Computed values

monoclinic AlGa3P2Sb2 (#5) (-3% equibiaxial strain in (100), other strain components zero) was studied in r2SCAN, where its mean distance to the nearest neighbour equals 2.399 Å, its shortest distance from Sb to its first shell of neighbours equals 2.581 Å and its longest distance from Sb to its first shell of neighbours equals 2.598 Å. Within r2SCAN, Rb4Ta3NbO12 (Im-3m) (remark: doubtful) is found to have a hole mass (harmonic mean over directions) of 1.453 m_e. tetragonal Ga2Se2Te (#109) (uniaxial strain ε = +1% along [001]) was studied in r2SCAN (remark: without LO-TO splitting), where its top optical phonon equals 284 cm⁻¹. wurtzite-derived Mg2PN3 was studied in PBEsol (remark: without LO-TO splitting), where its top optical phonon equals 985 cm⁻¹. tetragonal AgGaSn2 (#123) was studied in PET-MAD-S 1.6 (machine-learned potential) (remark: without LO-TO splitting), where its top optical phonon equals 118 cm⁻¹. rhombohedral MgCdO2 (#160) (+1.2% equibiaxial strain in (0001)) was studied in r2SCAN, where its strain normal to the (0001) plane equals -0.883 %. tetragonal Hf4C3N (#123) was studied in rSCAN, where its density of states within about 0.2 eV of the Fermi level equals 0.164 states/eV per atom. tetragonal VAu4 (#139) (+3% equibiaxial strain in (001), other strain components zero) was studied in HSE06, where its theoretical band gap equals 0.00 eV. Within Stillinger-Weber (force field), trigonal Hg3Zn3S5Se (#156) is found to have a shear modulus (Hill average) of 28.16 GPa, a Young's modulus (Hill average) of 75.73 GPa, an elastic constant C11 of 121.3 GPa, an elastic constant C12 of 61.63 GPa, an elastic constant C13 of 59.25 GPa and an elastic constant C33 of 127.8 GPa. Within PBEsol, trigonal MgCd2Se3 (#164) is found to have a volume of 21.7 Å³ per atom. Ti2RhC (P63/mmc) was studied in r2SCAN, where its energy of formation equals -0.85 eV per atom. Mg4CdSe5 (R3m) was studied in HSE06, where its theoretical smallest direct gap equals 2.659 eV.